The (11-20) surface of CaZrO3 (P3m1) (5.3 Å film) was studied in HSE06@PBE, where its computed band gap equals 4.92 eV.